DFT results

- SnO2, sheet, two layers, parallel, O over O: HSEsol ionization potential 9.60 eV
- MoS2Se2W in P-6m2, (2+2) SL: PET-OMAD-S+D3(BJ) (machine-learned potential) heat of formation -0.83 eV atom⁻¹
- Co3FeNi3Ru in Pmm2, (2+2) SL: PET-OMat-S (machine-learned potential) heat of formation 0.05 eV atom⁻¹
- GeO4Si in Pmma, (2+2) SL: LDA ρ 2.459 g cm⁻³, average nearest-neighbor distance ⟨d_NN⟩ 1.634 Å, a-axis lattice constant 5.371 Å, b lattice parameter 5.395 Å, c 7.677 Å, average bond length from Si to its 4 closest atoms 1.604 Å
- GeO8SiSnZr in Pm, (1+1) SL: PBEsol ρ 5.769 g cm⁻³, average nearest-neighbor distance ⟨d_NN⟩ 1.905 Å, a-axis lattice constant 4.534 Å, b lattice parameter 3.022 Å, c 9.215 Å, β (conventional cell) 90.53 deg
- Ir4NiCu3 in P2: PBE average bond length from Ir to its 12 closest atoms 2.663 Å
- Cd2S2SeTeZn2 in Fmm2, (1+1) SL: Stillinger-Weber (force field) Debye temperature from elastic constants 286.0 K
- Sr2MgZnF8 in P4/mmm, 2 + 2 superlattice: r²SCAN+SOC (remark: doubtful: it includes the strain energy of another functional's geometry) heat of formation -3.55 eV atom⁻¹
- PtRuNi2Si2Ge2 in Pm, 1 + 1 superlattice: PET-OMat-S (machine-learned potential) bulk modulus 156 GPa
- CHfNZr in P-6m2, (2+2) SL: PET-MAD-S 1.6 (machine-learned potential) average volume per atom 12.3 Å³ per atom
- Bi2SeTe2, sheet, two layers, turned 180°, Te over Se: r2SCAN (remark: doubtful) electron affinity (EA) 5.21 eV
- Se2W, two-dimensional crystal: rev-vdW-DF2 electron affinity (EA) 3.69 eV
- BeCSSi, two-dimensional crystal, 180°-twisted bilayer, S-on-S stacking: PBE+D3 (remark: doubtful) work function φ 4.90 eV
- BaNbO6SrTi in P4mm, (1+1) SL: PBEsol heat of formation -3.13 eV atom⁻¹
- InK2O2Se2Tl in Pmm2, (1+1) SL: SevenNet-0 (machine-learned potential) average volume per atom 27.7 Å³ per atom
- Ti2TaVMo2 in Pmma, 2 + 2 superlattice: PBE average volume per atom 16.6 Å³ per atom